We ran r2SCAN+rVV10 on As1 P2 [#12] (remark: metallic, and in good metals electrons carry most of the heat) and found that its bulk over shear modulus is 1.49, its longitudinal sound speed is 3.83 km/s, its transverse sound speed is 2.28 km/s, its mean sound speed is 2.53 km/s, its Debye temperature is 264 K and its minimum lattice thermal conductivity is 0.58 W/(m K).

We ran DFT (r2SCAN) on Ni4Zn intermetallic [#87] (remark: metallic, and in good metals electrons carry most of the heat) and found that its bulk over shear modulus is 2.30, its longitudinal sound speed is 5.81 km/s, its transverse sound speed is 3.05 km/s, its mean sound speed is 3.41 km/s, its Debye temperature is 458 K and its minimum lattice thermal conductivity is 1.3 W/(m K).